Calculations on Zn substituting for Ga at the Pd(001)/GaN(0001) interface (incorporated dose: 1.42x10^14 at/cm2) with r2SCAN (remark: a lone dopant may differ; an idealized interface; this method failed its lab check on Si and Ge) yield an energy difference ΔE (Ga site in the bulk-like region of GaN minus main interfacial site) of 1.00 eV, an energy on the Ga site in the fifth atomic layer of GaN relative to the main interface site of 0.68 eV, an energy on the Ga site in the third GaN atomic layer relative to the main interface site of 0.31 eV and a ΔE vs. main interface site (Ga site, GaN atomic layer 1) of 0.00 eV.